Calculated properties

HISS predicts that LaYBi₂ in R3̄m, #166 has a density of states within about 0.4 eV of the Fermi level of 0.085 states/eV per atom.

r2SCAN meta-GGA gives a neutral calcium antisite on the barium site (site 1 of 2) in ordered Ba₀.₇₅Ca₀.₂₅F₂ in I4/mmm, #139 (24-atom supercell, elemental reference states) a formation energy of 0.33 eV.

HSE06+D3 predicts that a 2D sheet of Ge₂PtSe₂Te₂ in C2/m, #12 (2-layer stack) has an electron affinity of 4.73 eV.

HSEsol gives Mg₂Cr₃GaS₈ in R3̄m, #166 (remark: not the ground state) a calculated widest gap near the Fermi level of 1.823 eV, a calculated gap between filled and empty levels of 1.823 eV and a largest spin moment on one atom of 2.992 μB.